- Rb2PtH4 [I4/mmm]: PBEsol E_form -0.4 eV/atom
- TlCu3O2 [P2]: r²SCAN+rVV10 E_form -0.5 eV/atom
- Hg2Mg2STe2Se [Amm2]: HSE06 E_form -0.7 eV/atom
- La3RuZn2 [P4/mmm]: vdW-DF-cx E_form -0.2 eV/atom
- Ti4Pd [I4/mmm]: RPA@r²SCAN E_form -0.2 eV/atom
- Pt2Se3Te [P3m1]: r²SCAN+rVV10 E_form -0.4 eV/atom
- LuZr3N4 [Cmmm]: MACE-MPA-0 (machine-learned potential) E_form -1.8 eV/atom
- TaAu3 [I4/mmm]: LDA E_form 0.0 eV/atom
- CaGe2Zn2 [I4/mmm]: LDA E_form -0.4 eV/atom
- Hf2ZrTaN4 [P3m1]: WC (remark: doubtful: it includes the strain energy of another functional's geometry) E_form -1.7 eV/atom
- Cs2Li2PtO4 [C2/m]: LDA (remark: doubtful: it includes the strain energy of another functional's geometry) E_form -1.5 eV/atom
- AgCu2AuSn2 [I4mm]: r²SCAN+SOC (remark: doubtful: it includes the strain energy of another functional's geometry) E_form 0.0 eV/atom
- Li2TiTeO6 [R3]: RPA@r²SCAN E_form -2.2 eV/atom
- ordered Mg0.5Zn0.5S0.625Se0.375 [R3m]: PBEsol E_form -1.0 eV/atom
- Y2AuCu [Amm2]: HSE06 (remark: doubtful: it includes the strain energy of another functional's geometry) E_form -0.6 eV/atom
- CsRb2TlCl4 [I4/mmm]: r²SCAN+D3(BJ)-ATM E_form -2.0 eV/atom
- ordered YSc0.5In0.5N2 [Pmmm]: MACE-MPA-0+D3(BJ) (machine-learned potential) E_form -1.4 eV/atom
- ordered Cs0.5K0.5Se0.5S0.5 [P3m1]: HSE06 E_form -1.0 eV/atom
- Nb4GePN2 [P-6m2]: r²SCAN-L E_form -0.8 eV/atom
- In2GaAs3 [Imm2]: PBEsol E_form -0.2 eV/atom
- TaNiRhZn [I-4m2]: r²SCAN+rVV10 E_form -0.4 eV/atom
- HfZrAuAg [P4mm]: r²SCAN+SOC E_form -0.4 eV/atom
- sodium tetraiodoaluminate [I-4]: PET-OMAD-S+D3(BJ) (machine-learned potential) E_form -1.1 eV/atom
- Cd2Hg3ZnS6 [Cm]: PBEsol+D3 (remark: doubtful: it includes the strain energy of another functional's geometry) E_form -0.5 eV/atom
- CaCdGe [P4/nmm]: optPBE-vdW E_form -0.5 eV/atom
- ordered InP0.5Sb0.5 [R3m]: r²SCAN+SOC E_form -0.3 eV/atom
- ordered TaGe0.5Si1.5 [C2]: optB88-vdW (remark: doubtful: it includes the strain energy of another functional's geometry) E_form -0.2 eV/atom
- ordered AuIn0.5Al1.5 [P-4m2]: MACE-MPA-0 (machine-learned potential) E_form -0.3 eV/atom
- CuNi2InSb [P3m1]: LDA E_form -0.2 eV/atom
- lithium gallium selenide [P-4m2]: r2SCAN E_form -1.0 eV/atom
- Hf2Mo [P4/mmm]: MACE-MPA-0 (machine-learned potential) E_form 0.0 eV/atom
- Ni3V2O8 [Cmce]: PBEsol E_form -1.6 eV/atom